First-principles data

decomposition of surface-bound MoOCl4 to surface-bound MoOCl3 and Cl on Mo(110) with 10.7 coadsorbed Si atoms per nm², 1.12 nm² cell; optB88-vdW//rev-vdW-DF2 (remark: the same calculation in rev-vdW-DF2 missed its lab check on clean surfaces' barriers; the clean surface's value is doubtful); change in transition-state energy from the clean surface, with both energies relative to the gas: 3.62 eV